fluorinated (-111)-oriented slab of monoclinic HfO2 with 18.3 × 10¹⁴ fluorine atoms per cm², ligand transfer F* + CCl4 → Cl* + CFCl3, which hands Cl to a top Hf atom (originally bonded to 5 F and 3 O), 1.31 nm² slab cell by r2SCAN+rVV10 (remark: other bonds change too; the product has a lower form; the starting site has a lower form; the surface is metastable, as it has a lower form) → length of the new Cl-Hf bond in the product 2.61 Å